[HSE06] nickel pyrovanadate (space group P2_1/c): computed min. direct gap = 3.84 eV
[HSE06] C7H8BiBr3Te (space group P2_1/c): computed min. direct gap = 3.24 eV, computed band gap with SOC = 2.64 eV, computed smallest direct gap including spin–orbit coupling (SOC) = 2.68 eV
[HSE06] RbKVSe2S (space group C2/m): computed min. direct gap = 2.14 eV, computed band gap with SOC = 1.95 eV
[HSE06] Cs2NaSbF6 (space group R-3m): computed min. direct gap = 5.37 eV, computed band gap with SOC = 5.08 eV, computed smallest direct gap including spin–orbit coupling (SOC) = 5.12 eV